Computed values

- Ga<sub>2</sub>Au<sub>2</sub>CaSr (P-3m1, #164), +1.5% uniaxial strain along [1-100]: DFT-PBEsol density of electronic states g(E) within roughly 0.2 eV on either side of the Fermi level 0.528 states/eV per atom, total energy per atom referenced to zero strain 1.702 meV atom⁻¹, axial stress under uniaxial loading (tensile positive) 1.574 GPa
- BeCd3Te4 (P3m1): DFT (r2SCAN) (remark: without LO-TO splitting) highest-frequency Γ mode without LO–TO splitting 451 cm⁻¹
- SrCuGe (P63/mmc), +1.6% biaxial strain in the (11-20) plane, other dimensions held: DFT-PBEsol (remark: without LO-TO splitting) highest-frequency Γ mode without LO–TO splitting 219 cm⁻¹
- AlPd<sub>3</sub>Ca<sub>2</sub> (R-3m, #166): DFT-PBEsol (remark: without LO-TO splitting) highest-frequency Γ mode without LO–TO splitting 303 cm⁻¹
- Pt2AlGe (Pmc21): DFT-PBEsol average nearest-neighbor distance around Al (CN = 6) 2.560 Å
- Ti<sub>2</sub>GeN (R-3m, #166): hybrid DFT (HSE06) calculated VBM–CBM gap 0.00 eV
- MgZr<sub>2</sub> (I4/mmm, #139): DFT-PBEsol bulk resistivity × MFP, basal plane 12.76 10⁻¹⁶ Ω m², ρ<sub>0</sub> × λ (∥ c) 21.77 10⁻¹⁶ Ω m²
- Fe<sub>2</sub>SrO<sub>6</sub> (P-31m, #162), on the lattice of SrRu2O6: DFT (LDA) net magnetic moment μ 0.65 μB/atom
- SnZn<sub>2</sub>Ti<sub>2</sub> (Cmmm, #65): hybrid DFT (HSE06) calculated VBM–CBM gap 0.00 eV
- Ag<sub>3</sub>Sc<sub>2</sub>Mg<sub>2</sub> (R-3m, #166), on the lattice of Mg2Sc2Pt3: rSCAN density of electronic states g(E) within roughly 0.2 eV on either side of the Fermi level 0.495 states/eV per atom
- Na2YScSe4 (P2/m): optPBE-vdW Hill-averaged shear modulus G<sub>H</sub> 27.86 GPa, Hill Young's modulus E<sub>H</sub> 68.60 GPa, Poisson's ratio (Voigt–Reuss–Hill average) 0.231, polycrystalline longitudinal sound velocity 4.373 km s⁻¹, S-wave velocity of the polycrystalline material 2.587 km s⁻¹, Debye temperature Θ<sub>D</sub> from the average sound velocity 292.9 K
- Si<sub>2</sub>C<sub>3</sub> (I-4m2, #119), at 5 GPa: DFT-PBEsol (remark: without LO-TO splitting) highest-frequency Γ mode without LO–TO splitting 1026 cm⁻¹